Calculated properties

SrSc3As3 (space group #160) by DFT (r2SCAN) → energy of formation -1.3 eV per atom
Sr3PtTe4 (space group P21/m) by DFT (r2SCAN) → energy of formation -1.5 eV per atom
P2O5 (space group #4) by r²SCAN+rVV10 → energy of formation -2.1 eV per atom [lab value: P4O10 (hexagonal (H form), R3c): formation enthalpy = -713.2 kcal/mol, or -2.209 eV/atom (298 K)]
La3FeAl2O9 (space group #165) by r²SCAN+U → energy of formation -3.4 eV per atom
Li5Mn2P3O6 (space group #3) by hybrid DFT (HSE06) → energy of formation -2.0 eV per atom
Ag5PO4 (space group #157) by r²SCAN+rVV10 → energy of formation -0.9 eV per atom
FePdSnGeS4 (space group #4) by r²SCAN+rVV10 → energy of formation -0.5 eV per atom
Mg3(BO3)(CO3)(OH) (space group Cm) by hybrid DFT (HSE06) → energy of formation -2.3 eV per atom
LaScC2 (space group #12) by DFT (r2SCAN) → energy of formation -0.4 eV per atom
Rh3F4 (space group #2) by DFT (r2SCAN) → energy of formation -1.3 eV per atom
Mn3F8 (space group #65) by r²SCAN+U → energy of formation -2.8 eV per atom
LaNiB (space group #129) by DFT (r2SCAN) → energy of formation -0.4 eV per atom
Y2MoO5 (space group #2) by DFT (r2SCAN) → energy of formation -3.3 eV per atom
Ba2Pd3Ge (space group #166) by r²SCAN-L → energy of formation -0.6 eV per atom
AgRuS3 (space group #14) by r²SCAN+rVV10 → energy of formation -0.4 eV per atom
Mn2Sc2S5 (space group I-4) by r²SCAN+rVV10 → energy of formation -1.7 eV per atom